(11-20)-oriented Rb4SeTe surface in R-3m, 8.7 Å film | HSE06 hybrid DFT | calculated bandgap energy 2.16 eV